Computed values

Formula  Symmetry  Case  Functional  Result
yttrium sulfofluoride  No. 129  on the lattice of NdSF  PBEsol  median optical transition energy 5.683 eV
MnAl6  Cmcm  -0.75% uniaxial strain along [001]  HSE06  DOS within ~0.4 eV of EF 0.215 states/eV per atom; strain energy per atom 0.389 meV/atom; uniaxial stress (tension positive) -1.209 GPa
C₁₈H₁₆S₂  No. 14  at 1.5 GPa  r2SCAN+D3(BJ)  electron effective mass 2.41 m_0
In₃Zn₃Ir₄  No. 10  -  PET-MAD-S 1.6 (machine-learned potential)  wavenumber of the lowest-lying optical phonon at the Brillouin zone centre (negative if imaginary) 52.32 1/cm
Mo₅Ta₂  No. 139  -  HSE12s  atomic volume 16.0 Å^3/atom
SnHfS₂Te₂  No. 74  -  rev-vdW-DF2  wavenumber of the lowest-lying optical phonon at the Brillouin zone centre (negative if imaginary) 33.59 1/cm
Cd₄Hg₂S₃Se₃  No. 156  at 1 GPa  HSE06  a 4.240 Å; c lattice constant 20.77 Å; crystal density 6.080 g/cm3; ⟨dNN⟩ 2.573 Å; distance from selenium to the closest atom in its first coordination shell 2.621 Å; maximum distance from Se to its first-shell neighbors 2.659 Å
Ga₆Sr₄O₁₂S  No. 217  +2.25% biaxial strain in the (001) plane  HSE06  calculated bandgap 3.65 eV
Pb4STe3  R-3m  -1.5% biaxial strain in the (0001) plane  GW (G0W0 from r2SCAN)  calculated lowest direct band-gap energy E_dir 0.754 eV
Pt₂MoSe₃Te₃  No. 8  -  rev-vdW-DF2  crystal density 8.658 g/cm3; ⟨dNN⟩ 2.598 Å; a 20.30 Å; lattice parameter b 3.780 Å; c lattice constant 5.529 Å; interaxial angle β in the conventional cell 90.77 deg
V₃SnS₅Te₃  No. 156  -  PBEsol+DMFT  largest local d moment surviving at long times in the paramagnet 0.691 μ_B; maximum instantaneous local moment of a d shell 1.958 μ_B; quasiparticle mass enhancement 1.588
Ga₂AgS₃I  No. 8  -  PET-MAD-S 1.6 (machine-learned potential)  formation energy -0.70 eV atom⁻¹